Computed values

1. rhombohedral ordered Ga0.5Al0.5F3 [R-3, #148], (10-10) surface: r2SCAN meta-GGA CO adsorption energy E_ads from the exchange-correlation functional used in this trial -0.46 eV, CO bond distance in the adsorbed state 1.118 Å